DFT results

amorphous Si3N4 film surface with NH2 and NH site densities of 4.3 and 4.3 nm⁻², respectively, reaction Ru(tmm)(CO)3 → Ru(tmm)(CO)2* + CO (Ru(tmm)(CO)3 = tricarbonyl(trimethylenemethane)ruthenium) at a full inhibitor layer of butanoic acid (bound by nPrCOOH + NH2* → C4H7O2* + NH3; 4.3 per nm²), less one molecule per cell,, surface cell area 1.16 nm²
functional: rev-vdW-DF2//r2SCAN+rVV10
remark: not checked against measurements; its edge-sharing tetrahedra may be unusually reactive; one patch of a glass that a learned potential made; the slab has a lower form
transition-state energy (relative to the separated reactants): 1.73 eV
activation barrier (from the adsorbed state): 2.27 eV
shift of the transition-state energy by the inhibitor (inhibited less uninhibited surface, each at its best site): 0.74 eV
reaction energy (from the separated reactants to the adsorbed products): 1.02 eV
reaction energy (from the separated reactants to the separated products): 1.10 eV

amorphous HfO2 surface bearing 6.7 OH groups per nm², reaction O-H* + HfCl4 → O-HfCl3* + HCl at a full inhibitor layer of hexanethiol (bound by HexSH + OH* → C6H13S* + H2O; 4.2 per nm²), less one molecule per cell,, surface cell area 1.19 nm²
functional: ωB97M-V//r2SCAN+rVV10
remark: not checked against measurements; a higher saddle may lie on the way; an unconfirmed saddle; one patch of a glass that a learned potential made
transition-state energy (relative to the separated reactants): -1.36 eV
activation barrier (from the adsorbed state): 0.92 eV
shift of the transition-state energy by the inhibitor (inhibited less uninhibited surface, each at its best site): 0.25 eV

amorphous Al2O3 surface bearing 7.2 OH groups per nm², reaction O-H* + MoO2Cl2 → O-MoO2Cl* + HCl at a full inhibitor layer of phenol (bound by phenol + OH* → C6H5O* + H2O; 3.6 per nm²), surface cell area 1.11 nm²
functional: optB88-vdW//r2SCAN+rVV10
remark: not checked against measurements; an unconfirmed saddle; one patch of a glass that a learned potential made; the slab has a lower form
transition-state energy (relative to the separated reactants): 0.29 eV
activation barrier (from the adsorbed state): 0.98 eV

amorphous SiO2 surface bearing 4.1 OH groups per nm², reaction [C4H7O2]* + Hf(NMe2)4 → NMe2* + [C4H7O2]Hf(NMe2)3 (Hf(NMe2)4 = tetrakis(dimethylamido)hafnium) at a full inhibitor layer of butanoic acid (bound by nPrCOOH + OH* → C4H7O2* + H2O; 3.4 per nm²), less one molecule per cell,, surface cell area 1.45 nm²
functional: rev-vdW-DF2//r2SCAN+rVV10
remark: not checked against measurements; a higher saddle may lie on the way; an unconfirmed saddle; one patch of a glass that a learned potential made; the slab has a lower form
transition-state energy (relative to the separated reactants): 0.39 eV
activation barrier (from the adsorbed state): 1.21 eV

TiN(100) (clean surface), reaction [C4H9S]* + Mo(NMe2)4 → NMe2* + [C4H9S]Mo(NMe2)3 (Mo(NMe2)4 = tetrakis(dimethylamido)molybdenum) at a full inhibitor layer of butanethiol (bound by BuSH → C4H9S* + ½ H2; 5.6 per nm²), surface cell area 1.78 nm²
functional: r2SCAN+rVV10
remark: not checked against measurements; from a constrained structure, not a true saddle; its electronic state is in doubt; the reference layer relaxed to a lower form
transition-state energy (relative to the separated reactants): 6.42 eV
activation barrier (from the adsorbed state): 7.00 eV

pristine W(110), reaction MoO2Cl2 → MoO2Cl* + Cl* at a full inhibitor layer of butanal (bound by butanal → C4H7O* + ½ H2; 4.0 per nm²), surface cell area 1.48 nm²
functional: rev-vdW-DF2//r2SCAN+rVV10
remark: not checked against measurements
transition-state energy (relative to the separated reactants): -0.15 eV
activation barrier (from the adsorbed state): 0.95 eV
reaction energy (from the separated reactants to the adsorbed products): -0.92 eV

pristine Mo(110), reaction Mo(CO)6 → Mo(CO)5* + CO* at a full inhibitor layer of methanethiol (bound by MeSH → CH3S* + ½ H2; 7.8 per nm²), surface cell area 1.54 nm²
functional: r2SCAN+rVV10
remark: not checked against measurements; from a constrained structure, not a true saddle
transition-state energy (relative to the separated reactants): 0.73 eV
activation barrier (from the adsorbed state): 1.19 eV
shift of the transition-state energy by the inhibitor (inhibited less uninhibited surface, each at its best site): 6.04 eV

pristine Ru(0001), reaction Ru(chd)(CO)3 → C9H7O3Ru* + H* (by C-H scission; Ru(chd)(CO)3 = tricarbonyl(1,3-cyclohexadiene)ruthenium) at a full inhibitor layer of butylphosphonic acid (bound by BuPO3H2 → PC4H10O3* + ½ H2; 5.7 per nm²), surface cell area 1.57 nm²
functional: r2SCAN+rVV10
remark: not checked against measurements; a surface atom is drawn up, over an unknown barrier; from a constrained structure, not a true saddle; the reference layer relaxed to a lower form
transition-state energy (relative to the separated reactants): 6.63 eV
activation barrier (from the adsorbed state): 7.11 eV
shift of the transition-state energy by the inhibitor (inhibited less uninhibited surface, each at its best site): 9.61 eV

wurtzite-structure (B4) CoO(0001) with 5.7 bridging OH per nm², standing in for the native oxide of cobalt, reaction [C2H3O2]* + Hf(NMe2)4 → NMe2* + [C2H3O2]Hf(NMe2)3* (Hf(NMe2)4 = tetrakis(dimethylamido)hafnium) at a full inhibitor layer of acetic acid (bound by AcOH + OH* → C2H3O2* + H2O; 5.7 per nm²), surface cell area 1.40 nm²
functional: HSE06-D3(BJ)//r2SCAN+rVV10
remark: not checked against measurements; an unconfirmed saddle
transition-state energy (relative to the separated reactants): 1.21 eV
activation barrier (from the adsorbed state): 1.74 eV

BPSG (Si28B6P4O75 model, Si:B:P = 14:3:2), reaction Si-O + NH3 → Si-NH2 + H-O of one molecule with one Si-O bond, scission of a representative 1.61 Å bond, with 4 O around the attacked silicon and 2 Si subtending 139° at the leaving oxygen
functional: PBE0-D3(BJ) on r2SCAN+rVV10 geometries
remark: barely checked against measurements; the glass is a bond-switching model; probably about 0.2 eV too low, to judge by coupled cluster on molecules; a higher saddle may lie on the way
transition-state energy (relative to the free gas and the empty glass): 1.66 eV
activation barrier (from the molecule's lowest state beside the bond): 2.10 eV

SiOₓ (amorphous, x = 1.5, cell formula Si44O66), reaction Si-O + H2O → Si-OH + H-O of one molecule with one Si-O bond, avg. over 3 typical bond sites
functional: r2SCAN+rVV10
remark: barely checked against measurements; the glass is a bond-switching model; probably about 0.2 eV too low, to judge by coupled cluster on molecules; at some sites the attacked bond doesn't fully break; at some sites a higher saddle may lie on the way
transition-state energy (relative to the free gas and the empty glass): 1.34 eV
activation barrier (from the molecule's lowest state beside the bond): 1.72 eV

amorphous Ta2O5 surface bearing 4.7 OH groups per nm², reaction O-H* + Ru(tmm)(CO)3 → O-Ru(CO)3(tmm·H)* (Ru(tmm)(CO)3 = tricarbonyl(trimethylenemethane)ruthenium) at a full inhibitor layer of butanethiol (bound by BuSH + OH* → C4H9S* + H2O; 3.1 per nm²), surface cell area 1.27 nm²
functional: HSE06-D3(BJ)//r2SCAN+rVV10
remark: not checked against measurements; one patch of a glass that a learned potential made; the slab has a lower form
transition-state energy (relative to the separated reactants): 0.99 eV
activation barrier (from the adsorbed state): 1.67 eV
shift of the transition-state energy by the inhibitor (inhibited less uninhibited surface, each at its best site): 0.85 eV
reaction energy (from the separated reactants to the adsorbed products): -0.54 eV